At the GGA-PBE level, Ta2NbCN2 [No. 8] shows a cell length a of 10.51 Å, a cell parameter along the b axis of 5.875 Å, a c-axis lattice parameter of 5.298 Å, a crystallographic density D_x of 11.63 g/cm3, an average nearest-neighbor distance ⟨d_NN⟩ of 2.096 Å and a conventional unit-cell parameter β of 120.2 degrees.
At the GGA-PBE level, HfTi3Si4 [Pm] (-4.5% biaxial strain in the (001) plane, other dimensions held) shows a near-Fermi-level density of states (DOS, window half-width ≈ 0.2 eV) of 0.285 states/eV per atom, a strain energy E_s of 78.41 meV atom⁻¹ and an average in-plane normal stress (+ tensile, − compressive) of -19.86 GPa.
According to GGA-PBE, Cr2Co4Ta2Si7 [No. 139] has a cell length a of 12.35 Å and a c-axis lattice parameter of 4.916 Å.
Experiment gives CdS (P63mc) a band gap of 2.42 eV (bulk). According to HSE06@PBE, wurtzite CdS has a calculated bandgap energy of 2.11 eV.
According to LDA, GeSn2C2 [No. 44] has a mean atomic volume of 16.9 Å^3/atom.
At the PW91 level, Fe7W [No. 229] (+1.5% shear, axes [110] and [001]) shows a magnetic moment of 1.74 μB/atom.
At the LDA level, NbSSe [R3m] (+1.6% biaxial strain in the (0001) plane) shows a calculated bandgap energy of 0.00 eV.
According to GGA-PBE, ordered Nb0.5Ta0.5Al5 [No. 149] has a mean atomic volume of 16.3 Å^3/atom.